First-principles data

According to r2SCAN on r2SCAN+rVV10 geometries, a surface F atom (bonded to Hf, and to Hf of the adsorbate; 0.4 Å above the adsorbate-free surface's top heavy atom) beside intact adsorbed Hf(NEtMe)4 on HfO2(-111) (monoclinic, fluorinated, F coverage 18.3 nm⁻²) (coverage = 0.76/nm2) (remark: the surface is metastable, as it has a lower form; a bond of the surface opens) has a Bader charge on F in the ground state of -0.74 e and a Bader charge of F with the core hole (hole charge included) of -0.01 e.